Calculated properties

[PET-OMAD-S (machine-learned potential)] TaCuAl2 in I4/mmm, no. 139: enthalpy of formation = -0.07 eV/atom